DFT results

At the r2SCAN+rVV10//rev-vdW-DF2 level, RuO(CH$_{2}$CHCHCH$_{2}$)(ads) → Ru(CH$_{2}$CHCHCH$_{2}$)(ads) + O(ads) on the Ru(10$\bar{1}$5) surface (remark: this method puts whole depositions too far uphill; a bond is so stretched that an adsorbate may be little more than its pieces) shows an energy change of the surface reaction, each species adsorbed on its own of -0.50 eV.

According to ωB97M-V//r2SCAN+rVV10, the reaction OH* + benzotriazole → C6H4N3* + H2O on methylated amorphous SiO2 (a model of SiOCH), with 2.8 Si-CH3 and 1.4 OH per nm² (1.45 nm² cell) (remark: not checked against measurements; one patch of a glass that a learned potential made; the slab may have a lower form) has an energy change of reaction from isolated reactants to adsorbed products of 0.02 eV, a ΔE$_{r}$ for non-interacting reactants going to non-interacting products of 0.31 eV and a product desorption energy of 0.28 eV.

According to rev-vdW-DF2//r2SCAN+rVV10, the etch step H(g) → H (on the site's own Si), with the surface's Ge-Si (the named bond) parted (the first reaction of H• near the Si-Ge back bond of (*Ge)(*Si)(*SiH)SiH; Ge in place of one of the site's Si neighbours) on Si(100)-(2×1):H with one H on each dimer atom (simulation cell with a 1.18 nm² cross-section parallel to the surface) (remark: not checked against measurements) has a reaction energy from the separated reactants to the product of -1.24 eV.

According to r2SCAN+rVV10, the reaction N-H* + HfCl4 → N-HfCl3* + HCl at a full inhibitor layer of butyltrihydroxysilane (bound by Si(nBu)(OH)3 + NH2* → SiC4H11O3* + NH3; 3.4 per nm²), less one molecule per cell, on amorphous Si$_{3}$N$_{4}$ with 4.3 NH$_{2}$ and 4.3 NH per 100 Å² of surface (cell footprint 1.16 nm²) (remark: not checked against measurements; its edge-sharing tetrahedra may be unusually reactive; one patch of a glass that a learned potential made; the reference layer relaxed to a lower form; the separated products may be too high; the slab has a lower form) has a ΔE$_{r}$ for non-interacting reactants going to non-interacting products of 0.60 eV.

At the r2SCAN+rVV10//rev-vdW-DF2 level, the reaction Ni(tmeda)Cl2* + Si(CH3)3* → Ni(tmeda)Cl* + SiCl(CH3)3* on Ni(111) (tmeda: tetramethylethylenediamine) (remark: this method puts whole depositions too far uphill) shows an energy change of the surface reaction, each species adsorbed on its own of -0.17 eV.

At the r2SCAN+rVV10 level, the reaction [C6H6N]* + MoCl5 → Cl* + [C6H6N]MoCl4 at a full inhibitor layer of aniline (bound by aniline + OH* → C6H6N* + H2O; 4.2 per nm²) on model native oxide of Cu: Cu$_{2}$O(100), bridging OH coverage 5.6 per nm² (cell footprint 1.43 nm²) (remark: not checked against measurements; a surface atom is drawn up, over an unknown barrier; in the adsorbed product the ligand only bridges to the surface; other bonds change too) shows an energy change of reaction from isolated reactants to adsorbed products of 0.11 eV.

According to r2SCAN+rVV10//rev-vdW-DF2, conversion of surface-bound cyclo[C(CH$_{2}$)CHCHCHCH] to cyclo[C(CH)CHCHCHCH] by O adatoms, with OH* as co-product, on Ir(111) (remark: not checked against measurements) has an energy change of the surface reaction, each species adsorbed on its own of 0.83 eV.

At the r2SCAN+rVV10//rev-vdW-DF2 level, the reaction CH3CHCH2* → CH3CHCH* + H* on Si-terminated IrSi(011) (axes b < a < c) (remark: not checked against measurements) shows an energy change of the surface reaction, each species adsorbed on its own of 0.04 eV.

At the rev-vdW-DF2//r2SCAN+rVV10 level, the etch step *NbCl3 + *Cl → NbCl4(g) (the Nb is an adatom, and takes Cl from the terrace) on Nb(110) with a terrace Cl density of 0.8 per nm² (simulation cell with a 1.23 nm² cross-section parallel to the surface) (remark: not checked against measurements) shows a reaction energy with the products still adsorbed of 0.34 eV and an E$_{rxn}$ to the adsorbed product (lowest-energy configuration found) of 0.16 eV.

According to r2SCAN+rVV10//rev-vdW-DF2, the step acac + O → CH$_{3}$C(O)CHC(CH$_{2}$)O + OH with all species adsorbed on cobalt (0001) (acac: acetylacetonate) (remark: not checked against measurements) has an energy change of the surface reaction, each species adsorbed on its own of 0.07 eV.

At the RPBE//rev-vdW-DF2 level, the reaction Al(N(CH3)2)2* + Ti(CH3)Cl3* → Al(N(CH3)2)2Cl* + Ti(CH3)Cl2* on Al-terminated γ-TiAl(110) (remark: this method puts whole depositions too far uphill; may include the slab's own magnetism) shows an energy change of the surface reaction, each species adsorbed on its own of 0.14 eV.

According to rev-vdW-DF2, the step in which adsorbed WO$_{2}$Cl$_{2}$ and adsorbed H react to give adsorbed WO$_{2}$Cl and adsorbed HCl on W(110) (remark: this method puts whole depositions too far uphill; a pose with a barely broken bond is lower) has an energy change of the surface reaction, each species adsorbed on its own of 1.70 eV.